Computed values

With r2SCAN, we obtain for orthorhombic BeSnAsP (I212121, no. 24) (600 K) a lattice thermal conductivity (κl) along [100] of 11 W/m-K, a lattice thermal conductivity along [010] of 11 W/m-K and a κ_lat (c axis) of 10 W/m-K.